Formula  Symmetry  Theory  Volume [Å³/atom]
perovskite CdVO₃  Pnma  r2SCAN+U  10.7